Computed values

HSE06 hybrid DFT run on baddeleyite-type hafnia, complex formed by a titanium dopant on a hafnium site and a zirconium dopant on a hafnium site, charge +1, spin 1/2, about C1 symmetry, nucleus: Zr with 7 O at 2.03 to 2.24 Å, part of the defect, 2.24 Å from the atom with the most spin finished: net spin on the atom (in its Voronoi cell) = -0.011 electrons, net s spin on the atom (in its PAW sphere) = -0.002 electrons, net p spin on the atom (in its PAW sphere) = -0.001 electrons, net d spin on the atom (in its PAW sphere) = -0.008 electrons